DFT results

K2Mn3S4 (space group P2/c), neutral vacant S site (Va_S) (site 2 of 2), 36 atoms per supercell; r2SCAN meta-GGA (remark: not the ground state); average outward movement of the atoms coordinating the defect site: -0.179 Å; largest displacement magnitude among host-lattice atoms: 0.380 Å
SrRuTeO6 (space group P312), neutral vacant O site (Va_O), 27 atoms per supercell; HSE06 hybrid DFT; average outward movement of the atoms coordinating the defect site: -0.054 Å; largest displacement magnitude among host-lattice atoms: 0.213 Å